Simulation summary

| Compound | Space group | Case | Functional | Work function [eV] |
|---|---|---|---|---|
| W-Mo compound W5Mo4 | I4/mmm | (332) facet | DFT (r2SCAN) | 4.18 |